Simulation summary

DFT-r2SCAN predicts that the (101) face of ThCr2Si2-type BaRh₂As₂ in I4/mmm (film thickness 11.5 Å) has a density of states within about 0.2 eV of the Fermi level of 0.464 states/eV per atom.